Simulation summary

With vdW-DF-cx, we obtain for monoclinic Ba$_2$O$_8$Sn$_3$ [C2/m] a ΔH$_f$ of -2.3 eV/atom. Calculations on Sn7Ge3PbSi [P3m1] with rVV10 (remark: doubtful: it includes the strain energy of another functional's geometry) yield a ΔH$_f$ of 0.1 eV/atom. With HSE, we obtain for cubic Fe$_5$Hf [F$\bar{4}$3m] a ΔH$_f$ of -0.1 eV/atom. With r2SCAN+D3(BJ)-ATM+SOC, we obtain for monoclinic S$_5$Se$_3$Sn$_4$ [Pm] a ΔH$_f$ of -0.5 eV/atom. With AM05, we obtain for rhombohedral Ag$_3$Pd$_2$ [R$\bar{3}$m] (remark: doubtful: it includes the strain energy of another functional's geometry) a ΔH$_f$ of 0.0 eV/atom. Calculations on tetragonal CaMg$_2$Sr$_3$ [P4/mmm] with PET-OMAD-S (machine-learned potential) yield a ΔH$_f$ of 0.0 eV/atom. With r2SCAN+rVV10, we obtain for rhombohedral Si$_3$Sn$_2$ [R$\bar{3}$m] a ΔH$_f$ of 0.1 eV/atom. With r²SCAN, we obtain for KAgN2S6 [R3m] a ΔH$_f$ of 0.3 eV/atom. With HSE, we obtain for orthorhombic AlLaO$_8$Ta$_2$ [Cmmm] a ΔH$_f$ of -3.0 eV/atom. Calculations on monoclinic Ga$_4$O$_{12}$SbSc$_3$ [P2] with HSE yield a ΔH$_f$ of -2.5 eV/atom. With PET-MAD-S 1.6 (machine-learned potential), we obtain for tetragonal Hf$_4$PdPt [P4/mmm] a ΔH$_f$ of -0.6 eV/atom. Calculations on triclinic AlBr$_5$H$_2$ [P1] with PET-OMat-S+D3(BJ) (machine-learned potential) yield a ΔH$_f$ of -0.9 eV/atom. Calculations on monoclinic CuF$_6$GaK$_2$ [C2/m] with PBEsol+D3(BJ) yield a ΔH$_f$ of -2.4 eV/atom. Calculations on trigonal P$_2$Sn$_2$Te$_5$ [P$\bar{3}$m1] with r2SCAN+rVV10+SOC yield a ΔH$_f$ of 0.0 eV/atom. With r²SCAN, we obtain for tetragonal Cl$_5$Cs$_2$Tl [I4mm] a ΔH$_f$ of -1.6 eV/atom. Calculations on monoclinic BiGe$_2$InTe$_5$ [Cm] with SG4 yield a ΔH$_f$ of -0.1 eV/atom. With DFT-LDA, we obtain for rhombohedral AsI$_6$InNa$_2$ [R3] (remark: doubtful: it includes the strain energy of another functional's geometry) a ΔH$_f$ of -0.9 eV/atom. With DFT-LDA, we obtain for Cu10InSn [C2/m] (remark: doubtful: it includes the strain energy of another functional's geometry) a ΔH$_f$ of 0.0 eV/atom. Calculations on WCu2Ni [I4/mmm] with HSE yield a ΔH$_f$ of 0.5 eV/atom. Calculations on Ruddlesden–Popper Cd$_2$Cl$_7$Cs$_3$ with r²SCAN yield a ΔH$_f$ of -1.9 eV/atom. With r²SCAN, we obtain for orthorhombic GeZn$_3$Zr$_2$ [Pmm2] a ΔH$_f$ of -0.4 eV/atom. Calculations on orthorhombic Ca$_3$GaIn$_2$ [Cmmm] with BEEF-vdW yield a ΔH$_f$ of -0.4 eV/atom. Calculations on monoclinic As$_3$Cd$_3$S$_2$Sc$_3$Se [Cm] with r2SCAN+D3(BJ) (remark: doubtful: it includes the strain energy of another functional's geometry) yield a ΔH$_f$ of -1.0 eV/atom. Calculations on La₂H₂Te₂SeS [Pm] with RPA@r2SCAN (remark: doubtful: it includes the strain energy of another functional's geometry) yield a ΔH$_f$ of -1.2 eV/atom.